Formula & Theory & Remark & Bond cleavage energy at 0 K [eV] \\
\hline
dissociation of gaseous ScI into Sc and I atoms & ωB97M-V//ωB97X-D3(BJ) & not checked against measurements; includes a large, rough spin-orbit shift; a ground state's spin is unsure & 2.88 \\